r²SCAN+rVV10 predicts that BaAsO₂I [Ama2, No. 40] has a pressure coefficient of the mean refractive index of 24.08 10⁻³ per GPa, a maximum stress-optic coefficient of 14.69 per TPa, a maximum M2 (longitudinal acoustic mode) of 28.9 10⁻¹⁵ s³/kg and a max. Brillouin FOM (n⁷p²/ρv) of 659.4 10⁻⁹ m² s/kg. r2SCAN meta-GGA gives CsTl(NO₃)₂ [Pmm2, No. 25] an E_f of -0.82 eV per atom. r²SCAN+rVV10 gives Hf₄In₃C₂Cl₂ [P3̄m1, No. 164] an E_f of -1.08 eV per atom. HSE06 hybrid DFT predicts that beryllium imide (BeNH) [P4/nmm, No. 129] has a calculated min. direct gap of 4.66 eV.